[DFT-PBEsol] Sc2Ni3Si (P63/mmc): mean atomic volume = 13.4 A^3/atom
[WC] AsH2Li4PSr2 (Amm2, #38): mean atomic volume = 16.5 A^3/atom
[DFT-r2SCAN] AsGa2In4Sb5 (Pmm2, #25): mean atomic volume = 31.9 A^3/atom
[DFT-PBEsol] Al2O7Si2 (C2/m, #12): mean atomic volume = 9.8 A^3/atom